[r²SCAN] wurtzite ZnO, Ag_Zn–Si_Zn, charge +1, atom: Ag with 4 O at 2.21 to 2.44 Å, part of the defect: QTAIM atomic charge of Ag in the ground state = 0.56 e
[r²SCAN] tetragonal NbAl3 in I4/mmm, No. 139, Ag_Al defect, lowest-energy inequivalent site: Ag Bader charge = -1.45 e, Ag site moment, m(Ag) = 0 Bohr magnetons, trace of the relaxation volume tensor = 3.4 Å³, closest Ag-Al contact = 2.68 angstrom, closest Ag-Nb contact = 2.95 angstrom
[r²SCAN] silver in place of an ruthenium atom in amorphous Ru50Zr50, site average (remark: a learned potential made the glass): net Bader charge of Ag = -1.01 e, volume assigned to silver by Bader partitioning of the charge density = 21.0 Å³, m_Ag = 0 Bohr magnetons, nearest-neighbor distance of Ag = 2.77 angstrom
[r²SCAN] CuAu-I ordered In0.5Ga0.5As in P-4m2, No. 115, Ag_Ga defect, In and Ga in alternate (001) planes (the real alloy is mostly random), charge 0, atom: Ag with 4 As at 2.55 to 2.56 Å, part of the defect (remark: the ground state's spin is unsure): QTAIM atomic charge of Ag in the ground state = 0.11 e
[r²SCAN] an extra Ag atom in amorphous HfSiO4, charge 0, mean over cells' lowest sites (remark: a learned potential made the glass; an electronic state is unsure): net Bader charge of Ag = 0.31 e, total spin magnetic moment = 1 Bohr magnetons
[r²SCAN] hexagonal HfB2 in P6/mmm, No. 191, Ag_Hf defect: Ag Bader charge = 0.30 e, Ag site moment, m(Ag) = 0 Bohr magnetons, trace of the relaxation volume tensor = 2.2 Å³, closest Ag-B contact = 2.53 angstrom, closest Ag-Hf contact = 3.10 angstrom
[r²SCAN] interstitial Ag in amorphous Al3O3N, q = 0, mean over supercells (remark: a learned potential made the glass): Bader charge of Ag at the start of migration = 0.01 e, total magnetisation at the starting point of the migration path = 1 Bohr magnetons, first-neighbor distance of Ag at the starting point of the migration path = 2.26 angstrom, strain energy of the glass in the initial state of migration = 2.33 eV